First-principles data

CeCuOSe [P4/nmm] was studied in GGA-PBEsol (remark: without LO-TO splitting), where its maximum zone-center phonon frequency (no LO-TO splitting) equals 445 cm-1.
K3Ca2F7 [I4/mmm] was studied in PET-MAD-S 1.6 (machine-learned potential) (remark: without LO-TO splitting), where its maximum zone-center phonon frequency (no LO-TO splitting) equals 458 cm-1.
Zr₂N₂Se [P6₃/mmc, #194] was studied in DFT-LDA (remark: without LO-TO splitting), where its maximum zone-center phonon frequency (no LO-TO splitting) equals 640 cm-1.
BeRbK₃As₂ [R3m, #160] (lattice fixed to that of K₃RbBeP₂) was studied in r²SCAN (remark: without LO-TO splitting), where its maximum zone-center phonon frequency (no LO-TO splitting) equals 820 cm-1.
Within MACE-MPA-0 (machine-learned potential), AuTa [Cmme, #67] (remark: without LO-TO splitting) is found to have a maximum zone-center phonon frequency (no LO-TO splitting) of 138 cm-1.
Rh₃La₂Ge [R-3m, #166] (-4.5% biaxial strain in (0001), no Poisson relaxation) was studied in r²SCAN (remark: without LO-TO splitting), where its maximum zone-center phonon frequency (no LO-TO splitting) equals 299 cm-1.
Na₂K₄PAs [P-6m2, #187] was studied in GGA-PBEsol (remark: without LO-TO splitting), where its maximum zone-center phonon frequency (no LO-TO splitting) equals 171 cm-1.
CsRb2Au3 [P4/mmm] was studied in GGA-PBEsol (remark: without LO-TO splitting), where its maximum zone-center phonon frequency (no LO-TO splitting) equals 95 cm-1.